Computed values

## alpha-Cl3Mo (space group C2/m), sulfur on the chlorine site (site 1 of 2), 1 in every 24 substituted
r2SCAN+rVV10 results
cell spin magnetic moment: 1 μ_B
largest atomic spin magnetic moment: 1.517 μ_B

## ordered CdS0.5Se0.5 (space group P3m1), neutral cadmium vacancy defect (site 3 of 6), supercell size: 36 atoms
PBEsol results
remark: doubtful: the moment doesn't fit the electron count, so bands are partly filled on this k-mesh
cell spin magnetic moment: 0.645 μ_B
largest atomic spin magnetic moment: 0.089 μ_B